DFT results

Compound; Symmetry; Theory; E_form [eV per atom]
SOCl2; P-1; r2SCAN+rVV10; -0.70
Na₂NiN; P-3m1, trigonal; DFT-r2SCAN; -0.16